Compound, Symmetry, System, Theory, Remark, Result
W, Im-3m, "free-standing 0.48 nm thick (100) film, 3 atomic layers", PBEsol on rescaled r2SCAN geometries, functionals differ widely on its moments, "electronic density of states at the Fermi energy, N(E_F) 2.11 states/(eV atom)"
"β-Si3N4(0001) with 6.0 OH and 6.0 NH per nm², carrying the product of O-H* + MoOF4 → O-MoOF3* + HF", -, "H2 adsorbed, 1.50 nm² cell", transition-state theory on HSE06-D3(BJ)//r2SCAN+rVV10, not checked against measurements; the precursor's own reaction is doubtful; the slab has a lower form, log10(k_des/s⁻¹) for molecular desorption at 450 °C 13.2
"slab model of the orthorhombic Pca21 Hf0.5Zr0.5O2 (001) surface (free-standing, 2 cation layers)", -, "polar c axis, alternating Hf and Zr planes, relaxed in-plane lattice parameters, as-cut areas used, clean surfaces labeled by the as-cut polarization", r2SCAN+rVV10, "this method missed its lab check; the film left that phase as it relaxed, and what it became depends on the search", interlayer relaxation between cation layers 1 and 2 relative to the bulk (numbered from the positive polar surface) -5.1 %
gas-phase ligand exchange between Si(CH3)4 and AlCl3 to form SiCl(CH3)3 and Al(CH3)Cl2, -, -, ωB97M-V//ωB97X-D3(BJ), -, Eckart tunnelling correction κ for the highest-energy TS at 100 °C 1; Eckart tunnelling correction κ for the highest-energy TS at 200 °C 1; Eckart tunnelling correction κ for the highest-energy TS at 300 °C 1; Eckart tunnelling correction κ for the highest-energy TS at 400 °C 1
Al3Ti, I4/mmm, "In at the Al position, most stable of the symmetry-inequivalent sites", r2SCAN, -, net Bader charge of indium -1.17 e; atomic magnetic moment of indium 0.0 μ_B; trace of the relaxation volume tensor 6.7 Å^3; minimum In-Al distance 2.77 Å; minimum In-Ti distance 2.90 Å
"bare, unpassivated (100) TiN", -, "C atom (bonded to H, 2 C and Ru; one of 4 alike) of intact adsorbed tricarbonyl(1,3-cyclohexadiene)ruthenium, adsorbate coverage of 0.86 per nm²", r2SCAN ΔSCF on r2SCAN+rVV10 geometries, not checked against measurements, "initial-state part of the C 1s shift (relative to C bonded to H, 2 C and Ru in gaseous Ru(chd)(CO)3, 1.43, 1.51 and 2.22 Å from its heavy neighbours, after adding the adsorbate-free surface's work function) -0.73 eV"
lone molybdenum adatom on a pseudomorphic Au monolayer film on Ru(0001), -, -, r2SCAN+rVV10, the added element's arrangement is assumed, "nearest-neighbour distance to Au at the preferred adsorption site 2.80 Å; z_ad − z_top(clean) at the lowest-energy site 2.30 Å; Bader charge in the most favourable adsorption site 0.60 e; abs(m_s) of the adatom from Hirshfeld partitioning, lowest-energy adsorption site 4.48 μ_B; energy in the hcp hollow less that in the fcc hollow 0.014 eV"
a-InGaZnO4 with interstitial O, -, "at a site where it rests at charge 0 as a peroxide ion, with O bonded to Ga at 2.05 Å, and O bonded to In at 2.15 Å, In at 2.21 Å, In at 2.65 Å", HISS, "a learned potential made the glass; not checked against measurements, and a related check on crystals missed; a single hole may be bound too weakly; one site in one model", acceptor level (1-/0) below E_c 0.81 eV; double acceptor level (2-/1-) below E_c 1.62 eV; acceptor level (1-/0) above E_v 2.62 eV; double acceptor level (2-/1-) above E_v 1.81 eV
the gas-phase dissociative ionization e⁻ + Cu(acac)(PF3) → Cu(acac) + PF3⁺ + 2 e⁻, -, acac: acetylacetonato, ωB97M-V//ωB97X-D3(BJ), not checked against measurements, thermochemical threshold at 0 K 12.72 eV
gaseous MoMe2⁻, -, "sextet, anion of: dimethylmolybdenum", ωB97X-D3(BJ), a ground state's spin is unsure, Mo(center)–C(ligand) distance 2.304 Å; θ(C–Mo–C) 180 degrees
NH3 adsorbed on Rh(111) precovered with 1.9 acac per nm², -, "1.57 nm² cell, acac: acetylacetonate", r2SCAN+rVV10//rev-vdW-DF2, the same calculation in rev-vdW-DF2 missed its lab check on clean surfaces; the slab's lower magnetic state isn't used, adsorption energy E_ads (negative = bound) -1.40 eV
C54 TiSi2, Fddd, "Pd migration by the vacancy mechanism, path: the lowest for long-range travel, on Ti's site, paired with a vacancy of Ti", RPBE, a rival form or path lies close; not checked against measurements, "lowest principal value of the migration dipole tensor, P_saddle − ⟨P_ground⟩ with the ground state averaged over its orientations (positive when it dilates the lattice) 0.3 eV; second-largest eigenvalue of the migration dipole tensor P_sad − ⟨P_gs⟩, ground state averaged over its orientations, positive sign for dilation 7.2 eV; highest principal value of the activation elastic dipole tensor (saddle point minus orientation-averaged ground state, positive for expansion) 16.9 eV"
gas-phase electron-impact dissociative ionization AlCl3(CO) + e⁻ → Cl⁺ + AlCl2(CO) + 2e⁻, -, -, CCSD(T)//ωB97X-D3(BJ), not checked against measurements, thermochemical threshold at 0 K 18.06 eV
alpha-quartz SiO2, P3221, "H in an interstitial position neighboring C at the O position, charge +1, atom: O with 2 Si at 1.61 to 1.64 Å, 2.6 Å from the defect", r2SCAN, -, ground-state Bader charge of O -1.56 e; change in O Bader charge relative to the perfect crystal 0.06 e
SnSrP, P4/nmm, r2SCAN-relaxed structure, PBEsol + Boltzmann transport with a constant mean free path, "the same calculation in r2SCAN missed its lab check; without dispersion, so weakly bound layers or chains may lie too far apart; so anisotropic that a polycrystal's value can lie far from the mean", "low-field Hall coefficient R_0 for H ∥ a at T = 295 K -2.34 ×10⁻¹⁰ m³/C; normal Hall coefficient at 295 K in a weak magnetic field parallel to c (negative for n-type conduction) -3.35 ×10⁻¹⁰ m³/C; ordinary ⟨R_H⟩ (295 K, B → 0, orientation average) -2.68 ×10⁻¹⁰ m³/C"
fluorite-type LuH2, -, -, PBEsol + Boltzmann transport with electron-phonon scattering, the same calculation in r2SCAN missed its lab check on Hall coefficients for a constant mean free path, weak-field ordinary Hall coefficient at 295 K 0.120 ×10⁻¹⁰ m³/C; phonon-limited μ_H(295 K) 1.0 cm2/V·s
unsupported (001) nanosheet comprising 2 cationic layers of antipolar Pbca-ZrO2, -, "hkl relative to a 10.1 Å × 5.3 Å × 5.1 Å cell, unpassivated", HSE06 on r2SCAN+rVV10 geometries, "not checked against measurements; the film left that phase as it relaxed, and what it became depends on the search; the k-mesh can miss a band edge", two-surface average ionization energy (IE) 8.23 eV; electron affinity E_vac − E_C (avg. of both sides) 2.75 eV; calculated bandgap (counting any surface states) 5.48 eV
gaseous GaCl2(PH3), -, name: dichloro(phosphine)gallium, PBE0-D3(BJ)//ωB97X-D3(BJ), not checked against measurements, IP_vert 7.97 eV; adiabatic IP 6.72 eV; vertical EA 1.61 eV; adiabatic EA with the anion optimized to a complex of weakly interacting fragments 2.61 eV; vertical detachment energy of the anion (weakly bound fragments) 3.50 eV
α-GaN, -, "Ge at the N position, charge +2, spin 3/2, about C3v symmetry, nucleus: Ga with 3 N at 1.90 Å and 1 Ge at 2.39 Å, 2.39 Å from the atom with the most spin, mean of 3 alike", HSE06, the isotropic part lacks core polarization, principal value of A(⁶⁹Ga) closest to zero 8.89 MHz; middle principal value of A(⁶⁹Ga) by magnitude -44.3 MHz; ⁶⁹Ga principal hyperfine coupling constant (largest in magnitude) -44.4 MHz
gas-phase reaction SiHFI2⁻ → SiHFI + I⁻, -, -, ωB97M-V//ωB97X-D3(BJ), not checked against measurements, D(0 K) 1.36 eV
GaAs(111)B-2×2 free of foreign adsorbates, -, "reaction H2(g) → H* + H* (dissociative adsorption) at two atoms of one trimer (bare As and bare As), in-plane supercell area 1.66 nm²", rev-vdW-DF2//r2SCAN+rVV10, r2SCAN+rVV10 missed its lab check on barriers, activation energy from the adsorbed state 1.93 eV; saddle-point energy relative to the separated reactants 1.87 eV; backward reaction barrier 1.60 eV
an isolated pair of neutral Al and Nb atoms, -, "lowest electronic state found, relative to the separate atoms", scalar-relativistic CCSD(T), not checked against measurements, potential energy of interaction with the atoms 0.25 Å apart 6096.2 eV; potential energy of interaction with the atoms 0.3 Å apart 3970.8 eV; potential energy of interaction with the atoms 0.35 Å apart 2731.0 eV; potential energy of interaction with the atoms 0.4 Å apart 1965.0 eV; potential energy of interaction with the atoms 0.45 Å apart 1447.0 eV; potential energy of interaction with the atoms 0.5 Å apart 1061.7 eV
aqueous-phase reaction of OH⁻ with GeH(GeH3)2-GeH3 (Ge cluster model) that breaks the Ge-Ge bond, -, "3 additional explicit water molecules, 1 M etchant, direct pathway without adduct formation", ωB97M-V/SMD//B3LYP-D4, this method missed its lab check; ωB97M-V's barriers for Ge and SiGe are far above those from measured etch rates, gas-phase electronic energy component of the Gibbs free energy of activation at 25 °C -5.4 kJ mol⁻¹; continuum solvation component of the Gibbs free energy barrier at 25 °C 71.8 kJ mol⁻¹; contribution of the zero-point energy change to the free energy of activation at 25 °C -4.0 kJ mol⁻¹; thermal enthalpy part of the Gibbs energy barrier at 25 °C -0.9 kJ mol⁻¹; -TΔS term in the Gibbs free energy barrier at 25 °C 54.2 kJ mol⁻¹
D03 AlCu3, -, -, TASK, not checked against measurements; the lattice has imaginary phonons at 295 K in one or more functionals, "total Fermi surface area, summed over both spins 42.3 Å⁻²; average Fermi velocity 13.2 ×10⁵ m/s; electronic density of states at the Fermi energy, N(E_F) 0.240 states/(eV atom)"
W(110) (clean) vs. a-SiO2 (4.1 OH nm⁻²), -, "initial uptake of tris(tert-butoxy)(hydroxy)silane with no inhibitor, precursor gas at 10 Pa", transition-state theory on optB88-vdW//r2SCAN+rVV10 (no better than guessing on published processes), "r2SCAN+rVV10 missed its lab check on sticking probabilities; first steps on ideal surfaces, not a film's selectivity; one patch of a glass that a learned potential made; the limits are for a further step that takes 1 s or no time; the slab has a lower form; this approach missed its lab check on selectivity", lower limit of log10 of the uptake-rate ratio W(110)/SiO2 at 250 °C 0.0; lower limit of log10 of the uptake-rate ratio W(110)/SiO2 at 350 °C 2.9; upper end of the range of log10(rate on W(110) / rate on SiO2) for uptake at 250 °C 3.9; upper end of the range of log10(rate on W(110) / rate on SiO2) for uptake at 350 °C 4.6
Ca-doped wurtzite ZnO with Ca on 8.33% of cation sites, -, "(0001) film, -3% biaxial strain, one Zn44Ca4O48 SQS", LDA, the same calculation in r2SCAN+rVV10 missed its lab check, optical dielectric constant normal to the c-axis 4.70; out-of-plane optical dielectric constant (parallel to c) 4.90
a free-standing (11-20) film of 10 cation layers cut from wurtzite (P63mc) ZnO, -, with 1 H2O taken up on each face per 29 Å² cell, PBEsol on r2SCAN+rVV10 geometries, not checked against measurements; sensitive to the arrangement of H, absolute electrostatic potential energy difference between the vacuum regions on either side of the slab 0.00 eV
amorphous indium zinc oxide with an atomic In:Zn ratio of 1:2, -, "In atom (bonded to 5 O; 3.21 Å from the defect) at an O vacancy holding one H (charge -1; as H on metal; the missing O was bonded to 1 In and 2 Zn; nearest metals Zn at 1.8 Å, Zn at 2.0 Å, In at 2.2 Å, In at 3.2 Å and Zn at 3.3 Å)", HSE06 on r2SCAN geometries, "such values missed their lab check, which had only other elements; a learned potential made the glass; it may ionize in a larger cell; metals trap two of the electrons, and in HSE06 such forms are almost never as stable as charge +1", quadrupole coupling constant C_Q of ¹¹⁵In 331 MHz
O-deficient site (V_O) with added F close to the a-HfO2/a-InGaZn4O7 interface, -, 2.7 Å from interface 1 on the amorphous InGaZn4O7 side, r2SCAN, one site in one model; not checked against measurements, energy required to remove the F atom to a free neutral atom at fixed defect charge +1 5.84 eV
"B-doped Si (Fd-3m, 7.7×10²⁰ cm⁻³, 1.56 at.% substitutional B)", -, "neutral dopants arranged periodically, fixed undoped r2SCAN cell, without spin-orbit interaction", TASK on r2SCAN geometries, not checked against measurements, "energy of the VBM above the Fermi level for the undoped host at the same hole concentration, assuming rigid bands 0.290 eV; N(E_F) of the undoped host with rigid bands at the same hole concentration 4.2e+21 per eV per cm³"
Wulff shape of antipolar orthorhombic (Pbca) HfO2, -, "long axis a, bare, built from the faces (001), (010), (011), (100), (201), (210), (211)", r2SCAN+rVV10, not checked against measurements, area share of the (210) faces 0.0 %
polar Pca2₁ phase of ZrO2 with 3.12 cat.% Sr and 3.12 cat.% Mo, -, "stress-free, Zr30SrMoO64 SQS supercell, one configuration", r2SCAN, not checked against measurements, a 5.308 Å; lattice parameter b 5.086 Å; lattice constant c 5.115 Å